Compound & Case & Theory & Remark & Result \\
\hline
a 3-layer stack of InSe in AbbA CaaC AbbA stacking & sites lettered from the bottom, anions in capitals & r2SCAN+rVV10 & - & a (fixed at the monolayer value) 4.005 Å \\
a 6-layer stack of MoSe2 in AbA BcB CaC AbA BcB CaC stacking & sites lettered from the bottom, anions in capitals & optB86b-vdW & not checked against measurements & a (fixed at the monolayer value) 3.291 Å; areal binding energy per interlayer interface 24.98 meV/Å²; ΔV (top vacuum − bottom vacuum) -261.8 mV; P_2D (out of plane, positive upward) -2.318 pC/m \\